Simulation summary

formula	space group	case	functional	remark	highest zone-center phonon [cm-1]
Cu2LaMg2	I4/mmm	-	PBEsol	without LO-TO splitting	305
Sc2PBi	P63/mmc	pressurized to 1.5 GPa	HSE06	without LO-TO splitting	299
ZrSi2-type hafnium digermanide	-	(010) in-plane biaxial strain of -3%	r²SCAN	without LO-TO splitting	266
GaMn3Hf2	R-3m	(0001) in-plane biaxial strain of +1%	HSE06	without LO-TO splitting	332
ZrPtCu2	P4/mmm	-	HSE06	without LO-TO splitting	198
ordered VW0.5Mo0.5	Fm-3m	-	PET-MAD-S 1.6 (machine-learned potential)	without LO-TO splitting	262
NiFe2Mo	P4/mmm	pressurized to 2.5 GPa	MACE-MPA-0 (machine-learned potential)	without LO-TO splitting	246
Al3B2As5	Imm2	+1.5% biaxial strain in the (100) plane	HSE06	without LO-TO splitting	601
Na2FrAsSe4	I-42m	-	PET-MAD-S 1.6 (machine-learned potential)	without LO-TO splitting	280
AsTe2	C2/m	-	r2SCAN+D3(BJ)	without LO-TO splitting	220
Zn2Ni2NbTi	P-3m1	pressurized to 5 GPa	PBEsol	without LO-TO splitting	332
Mg4CsP2As	P4/mmm	-	r²SCAN	without LO-TO splitting	357
InIrLaCa	Amm2	-	HSE06	without LO-TO splitting	175
Zr2TaIr	P42/mmc	-	PBEsol	without LO-TO splitting	279
orthorhombic tin monosulfide	Pnma	(001) in-plane biaxial strain of +1.5%	r²SCAN	without LO-TO splitting	295
Pt3Nb	Pm-3m	-	PBEsol	without LO-TO splitting	170
InAuI4	I-4	-	PBEsol	without LO-TO splitting	173
HfTiTe4	P2/m	at 4.5 GPa	HSE06+D3(BJ)	without LO-TO splitting	300
WMnB4	Immm	-	HSE06	doubtful; without LO-TO splitting	887
Zr2ZnN	R-3m	-	PBEsol	without LO-TO splitting	526
Cu2ZnSiS2Se2	C2	-	HSE06	without LO-TO splitting	496
CuCo2Ti3	P4/mmm	(001) in-plane biaxial strain of +1.5%	EAM (force field)	without LO-TO splitting	266
Mo3Nb2Ti	Cmm2	(100) in-plane biaxial strain of +1.2%	PBEsol	without LO-TO splitting	245
ZrAgGa2	P4/mmm	+3% biaxial strain in the (001) plane	SOGGA	without LO-TO splitting	220